{"compound": "rhombohedral As2CaGa2", "space_group": "#166", "system": "at 600 K", "method": "DFT-r2SCAN", "lattice thermal conductivity within one 100 nm grain (a) [W/(m K)]": 3.2, "lattice thermal conductivity within one 100 nm grain (b) [W/(m K)]": 3.2, "lattice thermal conductivity within one 100 nm grain (c) [W/(m K)]": 2.5}
{"compound": "monoclinic BaPt2S4", "space_group": "#11", "system": "electrons as charge carriers", "method": "HSE06 with spin–orbit coupling", "Seebeck coefficient at 600 K (doping 1e+18 per cm³) [μV/K]": -628, "Seebeck coefficient at 600 K (doping 1e+19 per cm³) [μV/K]": -429, "Seebeck coefficient at 600 K (doping 1e+20 per cm³) [μV/K]": -233, "Seebeck coefficient at 600 K (doping 1e+21 per cm³) [μV/K]": -65}
{"compound": "orthorhombic Mo3O12Sc2", "system": "p-type transport", "method": "DFT-HSE06", "remark": "The holes are so heavy that they may hop rather than move in bands, which the calculation assumes", "Seebeck coefficient at 600 K (doping 1e+18 per cm³) [μV/K]": 795, "Seebeck coefficient at 600 K (doping 1e+19 per cm³) [μV/K]": 596, "Seebeck coefficient at 600 K (doping 1e+20 per cm³) [μV/K]": 399, "Seebeck coefficient at 600 K (doping 1e+21 per cm³) [μV/K]": 205}
{"compound": "monoclinic C4H5LiO2", "space_group": "#15", "system": "electrons as charge carriers", "method": "HSE06 with spin–orbit coupling", "remark": "The electrons are so heavy that they may hop rather than move in bands, which the calculation assumes", "Seebeck coefficient at 300 K (doping 1e+18 per cm³) [μV/K]": -749, "Seebeck coefficient at 300 K (doping 1e+19 per cm³) [μV/K]": -551, "Seebeck coefficient at 300 K (doping 1e+20 per cm³) [μV/K]": -352, "Seebeck coefficient at 300 K (doping 1e+21 per cm³) [μV/K]": -154}